Calculated properties

Q: What does a mean-field microkinetic model on RPBE//rev-vdW-DF2 (worse than guessing on published processes) give for W deposition on an W(110) substrate by thermal ALD with sequential exposures to WO$_2$Cl$_2$ and then (CH$_3$)$_3$CNH$_2$ (doses: 10 Pa for 2 s then 100 Pa for 10 s, with 5 s purges) (remark: this model missed its lab check; saturation is unsure, as dense layers rebuild the surface; no growth of W; that may be false, as this functional puts deposition too far uphill)?
A: The net W growth per cycle (100 °C) is 0.00 atoms/nm², the net W growth per cycle (200 °C) is 0.00 atoms/nm², the net W growth per cycle (300 °C) is 0.00 atoms/nm² and the net W growth per cycle (400 °C) is 0.00 atoms/nm².